Computed values

Compound, Symmetry, Theory, Electron occupation of the 2p subshell per oxygen atom, Occupied O 2p band center relative to the valence band maximum [eV]
SrCe₃Ti₄O₁₂, Pm, r2SCAN+U, 4.9, -5.30